Computed values

When divanadium phosphide (Pnma, no. 62) (relaxed using the r2SCAN functional, b the shortest axis and c the longest) is calculated with HSE06 + Boltzmann transport with a constant mean free path (remark: the same calculation in r2SCAN missed its lab check), the initial slope dρ_H/dB of the ordinary Hall resistivity for B ∥ a at 295 K (negative if electron-like) is -1.29 ×10⁻¹⁰ m³/C, the ordinary low-field Hall coefficient RH for B ∥ b at 295 K (negative for electrons) is -1.49 ×10⁻¹⁰ m³/C, the 295 K low-field ordinary Hall coefficient (B along c, electrons negative, holes positive) is -2.42 ×10⁻¹⁰ m³/C and the directionally averaged low-field Hall coefficient R0 at T = 295 K is -1.73 ×10⁻¹⁰ m³/C.
We ran r²SCAN + Boltzmann transport with a constant mean free path on ZrPtGe (Pnma) (r2SCAN structure, axes b < a < c) (remark: this method missed its lab check; its Fermi surface is small, so slight doping could change this greatly; the bands' parts of the mean Hall coefficient nearly cancel, so unequal scattering could change even its sign) and found that its initial slope dρ_H/dB of the ordinary Hall resistivity for B ∥ a at 295 K (negative if electron-like) is -227 ×10⁻¹⁰ m³/C, its ordinary low-field Hall coefficient RH for B ∥ b at 295 K (negative for electrons) is 44.6 ×10⁻¹⁰ m³/C, its 295 K low-field ordinary Hall coefficient (B along c, electrons negative, holes positive) is 119 ×10⁻¹⁰ m³/C and its directionally averaged low-field Hall coefficient R0 at T = 295 K is -21.1 ×10⁻¹⁰ m³/C.
We ran r²SCAN + SOC + Boltzmann transport with a constant mean free path on TaRhSi (Pnma, no. 62) (relaxed using the r2SCAN functional, b the shortest axis and c the longest) (remark: the same calculation in r2SCAN missed its lab check; the mean Hall coefficient's sign depends on the scattering that is assumed) and found that its initial slope dρ_H/dB of the ordinary Hall resistivity for B ∥ a at 295 K (negative if electron-like) is 7.12 ×10⁻¹⁰ m³/C, its ordinary low-field Hall coefficient RH for B ∥ b at 295 K (negative for electrons) is 19.9 ×10⁻¹⁰ m³/C, its 295 K low-field ordinary Hall coefficient (B along c, electrons negative, holes positive) is -6.30 ×10⁻¹⁰ m³/C and its directionally averaged low-field Hall coefficient R0 at T = 295 K is 6.90 ×10⁻¹⁰ m³/C.
When LiMgAuSn (F-43m, no. 216) (r2SCAN-relaxed structure) is calculated with r²SCAN + SOC + Boltzmann transport with a constant mean free path (remark: the same calculation in r2SCAN missed its lab check; the lattice has imaginary phonons at 295 K in one or more functionals), the ordinary low-field Hall coefficient RH at 295 K (negative for electrons) is 0.212 ×10⁻¹⁰ m³/C.
We ran r²SCAN + Boltzmann transport with a constant mean free path on L12 Pt3In (Pm-3m, no. 221) (r2SCAN-relaxed structure) (remark: this method missed its lab check) and found that its ordinary low-field Hall coefficient RH at 295 K (negative for electrons) is 2.48 ×10⁻¹⁰ m³/C.
We ran r²SCAN + Boltzmann transport with a constant relaxation time on Sc3Ni4Ge4 (Immm, no. 71) (crystal structure from r²SCAN, cell edges a, b, c in order of increasing length) (remark: this method missed its lab check on Hall coefficients for a constant mean free path) and found that its initial slope dρ_H/dB of the ordinary Hall resistivity for B ∥ a at 295 K (negative if electron-like) is 3.06 ×10⁻¹⁰ m³/C, its ordinary low-field Hall coefficient RH for B ∥ b at 295 K (negative for electrons) is 2.26 ×10⁻¹⁰ m³/C, its 295 K low-field ordinary Hall coefficient (B along c, electrons negative, holes positive) is 1.53 ×10⁻¹⁰ m³/C and its directionally averaged low-field Hall coefficient R0 at T = 295 K is 2.28 ×10⁻¹⁰ m³/C.
When half-Heusler MgNiBi (r2SCAN-relaxed structure) is calculated with r²SCAN + Boltzmann transport with a constant mean free path (remark: this method missed its lab check), the ordinary low-field Hall coefficient RH at 295 K (negative for electrons) is 2.11 ×10⁻¹⁰ m³/C.
We ran r²SCAN + SOC + Boltzmann transport with a constant relaxation time on rock-salt YSe (Fm-3m) (r2SCAN structure) (remark: the same calculation in r2SCAN missed its lab check on Hall coefficients for a constant mean free path; the lattice has imaginary phonons at 295 K in one or more functionals) and found that its ordinary low-field Hall coefficient RH at 295 K (negative for electrons) is -2.39 ×10⁻¹⁰ m³/C.
We ran PBEsol + Boltzmann transport with electron-phonon scattering on niobium monosulfide (P-6m2, no. 187) (remark: the same calculation in r2SCAN missed its lab check on Hall coefficients for a constant mean free path) and found that its initial slope dρ_H/dB of the ordinary Hall resistivity for B ∥ a at 295 K (negative if electron-like) is -0.142 ×10⁻¹⁰ m³/C, its 295 K low-field ordinary Hall coefficient (B along c, electrons negative, holes positive) is -1.43 ×10⁻¹⁰ m³/C, its directionally averaged low-field Hall coefficient R0 at T = 295 K is -0.570 ×10⁻¹⁰ m³/C and its phonon-limited Hall mobility at 295 K from direction-averaged transport coefficients is 3.6 cm²/Vs.
We ran HSE06 + Boltzmann transport with a constant mean free path on thiospinel nickel cobalt sulfide (r2SCAN-relaxed structure) (remark: the same calculation in r2SCAN missed its lab check) and found that its ordinary low-field Hall coefficient RH at 295 K (negative for electrons) is -3.16 ×10⁻¹⁰ m³/C.
We ran LAK + Boltzmann transport with a constant mean free path on LuNiSi2 (Cmcm, no. 63) (r2SCAN-optimized geometry with lattice parameters a < c < b) (remark: the same calculation in r2SCAN missed its lab check; a component's sign depends on the scattering that is assumed) and found that its initial slope dρ_H/dB of the ordinary Hall resistivity for B ∥ a at 295 K (negative if electron-like) is 3.73 ×10⁻¹⁰ m³/C, its ordinary low-field Hall coefficient RH for B ∥ b at 295 K (negative for electrons) is 0.922 ×10⁻¹⁰ m³/C, its 295 K low-field ordinary Hall coefficient (B along c, electrons negative, holes positive) is 0.596 ×10⁻¹⁰ m³/C and its directionally averaged low-field Hall coefficient R0 at T = 295 K is 1.75 ×10⁻¹⁰ m³/C.
We ran LAK + Boltzmann transport with a constant mean free path on paolovite (Pd2Sn) (relaxed using the r2SCAN functional, b the shortest axis and c the longest) (remark: the same calculation in r2SCAN missed its lab check; a component's sign depends on the scattering that is assumed) and found that its initial slope dρ_H/dB of the ordinary Hall resistivity for B ∥ a at 295 K (negative if electron-like) is -0.936 ×10⁻¹⁰ m³/C, its ordinary low-field Hall coefficient RH for B ∥ b at 295 K (negative for electrons) is -2.20 ×10⁻¹⁰ m³/C, its 295 K low-field ordinary Hall coefficient (B along c, electrons negative, holes positive) is -0.177 ×10⁻¹⁰ m³/C and its directionally averaged low-field Hall coefficient R0 at T = 295 K is -1.10 ×10⁻¹⁰ m³/C.
When half-Heusler MgPdSb (F-43m) (r2SCAN structure) is calculated with r²SCAN + Boltzmann transport with a constant mean free path (remark: this method missed its lab check), the ordinary low-field Hall coefficient RH at 295 K (negative for electrons) is 2.37 ×10⁻¹⁰ m³/C.
We ran r²SCAN + Boltzmann transport with a constant mean free path on Ni2Ta9S6 (P-62m, no. 189) (r2SCAN-relaxed structure) (remark: this method missed its lab check; so anisotropic that a polycrystal's value can lie far from the mean) and found that its initial slope dρ_H/dB of the ordinary Hall resistivity for B ∥ a at 295 K (negative if electron-like) is -6.93 ×10⁻¹⁰ m³/C, its 295 K low-field ordinary Hall coefficient (B along c, electrons negative, holes positive) is -17.6 ×10⁻¹⁰ m³/C and its directionally averaged low-field Hall coefficient R0 at T = 295 K is -10.5 ×10⁻¹⁰ m³/C.
We ran PBEsol + Boltzmann transport with a constant mean free path on YIr3B2 (P6/mmm, no. 191) (r2SCAN-relaxed structure) (remark: the same calculation in r2SCAN missed its lab check; so anisotropic that a polycrystal's value can lie far from the mean) and found that its initial slope dρ_H/dB of the ordinary Hall resistivity for B ∥ a at 295 K (negative if electron-like) is 1.19 ×10⁻¹⁰ m³/C, its 295 K low-field ordinary Hall coefficient (B along c, electrons negative, holes positive) is -6.07 ×10⁻¹⁰ m³/C and its directionally averaged low-field Hall coefficient R0 at T = 295 K is -1.23 ×10⁻¹⁰ m³/C.
When A15 Nb3Te (r2SCAN-relaxed structure) is calculated with r²SCAN + SOC + Boltzmann transport with a constant mean free path (remark: the same calculation in r2SCAN missed its lab check), the ordinary low-field Hall coefficient RH at 295 K (negative for electrons) is -2.87 ×10⁻¹⁰ m³/C.
We ran HSE06 + Boltzmann transport with a constant relaxation time on L10 VRh (r2SCAN-relaxed structure) (remark: the same calculation in r2SCAN missed its lab check on Hall coefficients for a constant mean free path; the lattice has imaginary phonons at 295 K in one or more functionals) and found that its initial slope dρ_H/dB of the ordinary Hall resistivity for B ∥ a at 295 K (negative if electron-like) is 1.37 ×10⁻¹⁰ m³/C, its 295 K low-field ordinary Hall coefficient (B along c, electrons negative, holes positive) is 1.21 ×10⁻¹⁰ m³/C and its directionally averaged low-field Hall coefficient R0 at T = 295 K is 1.31 ×10⁻¹⁰ m³/C.
We ran r²SCAN + Boltzmann transport with a constant mean free path on tin triphosphide (R-3m, no. 166) (r2SCAN-relaxed structure) (remark: this method missed its lab check) and found that its initial slope dρ_H/dB of the ordinary Hall resistivity for B ∥ a at 295 K (negative if electron-like) is -3.22 ×10⁻¹⁰ m³/C, its 295 K low-field ordinary Hall coefficient (B along c, electrons negative, holes positive) is -0.422 ×10⁻¹⁰ m³/C and its directionally averaged low-field Hall coefficient R0 at T = 295 K is -2.29 ×10⁻¹⁰ m³/C.
We ran r²SCAN + Boltzmann transport with a constant mean free path on niobium gallium carbide MAX phase (r2SCAN-relaxed structure) (remark: this method missed its lab check; a component's sign depends on the scattering that is assumed; so anisotropic that a polycrystal's value can lie far from the mean) and found that its initial slope dρ_H/dB of the ordinary Hall resistivity for B ∥ a at 295 K (negative if electron-like) is -1.18 ×10⁻¹⁰ m³/C, its 295 K low-field ordinary Hall coefficient (B along c, electrons negative, holes positive) is 1.01 ×10⁻¹⁰ m³/C and its directionally averaged low-field Hall coefficient R0 at T = 295 K is -0.446 ×10⁻¹⁰ m³/C.
When TiP-type zirconium monoarsenide (r2SCAN-relaxed structure) is calculated with HSE06 + Boltzmann transport with a constant mean free path (remark: the same calculation in r2SCAN missed its lab check), the initial slope dρ_H/dB of the ordinary Hall resistivity for B ∥ a at 295 K (negative if electron-like) is -13.2 ×10⁻¹⁰ m³/C, the 295 K low-field ordinary Hall coefficient (B along c, electrons negative, holes positive) is -8.40 ×10⁻¹⁰ m³/C and the directionally averaged low-field Hall coefficient R0 at T = 295 K is -11.6 ×10⁻¹⁰ m³/C.
When BaGe3 (P6_3/mmc, no. 194) (r2SCAN-relaxed structure) is calculated with PBEsol + Boltzmann transport with a constant mean free path (remark: the same calculation in r2SCAN missed its lab check; so anisotropic that a polycrystal's value can lie far from the mean), the initial slope dρ_H/dB of the ordinary Hall resistivity for B ∥ a at 295 K (negative if electron-like) is -1.71 ×10⁻¹⁰ m³/C, the 295 K low-field ordinary Hall coefficient (B along c, electrons negative, holes positive) is -21.9 ×10⁻¹⁰ m³/C and the directionally averaged low-field Hall coefficient R0 at T = 295 K is -8.42 ×10⁻¹⁰ m³/C.
When LaIn3 (Pm-3m) (r2SCAN structure) is calculated with PBEsol + Boltzmann transport with a constant mean free path (remark: the same calculation in r2SCAN missed its lab check; the mean Hall coefficient's sign depends on the scattering that is assumed), the ordinary low-field Hall coefficient RH at 295 K (negative for electrons) is 0.841 ×10⁻¹⁰ m³/C.
We ran r²SCAN + SOC + Boltzmann transport with a constant relaxation time on SrMgIn3 (I-4m2) (r2SCAN structure) (remark: the same calculation in r2SCAN missed its lab check on Hall coefficients for a constant mean free path; so anisotropic that a polycrystal's value can lie far from the mean) and found that its initial slope dρ_H/dB of the ordinary Hall resistivity for B ∥ a at 295 K (negative if electron-like) is 0.853 ×10⁻¹⁰ m³/C, its 295 K low-field ordinary Hall coefficient (B along c, electrons negative, holes positive) is -0.471 ×10⁻¹⁰ m³/C and its directionally averaged low-field Hall coefficient R0 at T = 295 K is 0.411 ×10⁻¹⁰ m³/C.
When Ni2TiIn (Fm-3m) (r2SCAN structure) is calculated with r²SCAN + SOC + Boltzmann transport with a constant relaxation time (remark: the same calculation in r2SCAN missed its lab check on Hall coefficients for a constant mean free path; the lattice has imaginary phonons at 295 K in one or more functionals; the mean Hall coefficient's sign depends on the scattering that is assumed), the ordinary low-field Hall coefficient RH at 295 K (negative for electrons) is 0.412 ×10⁻¹⁰ m³/C.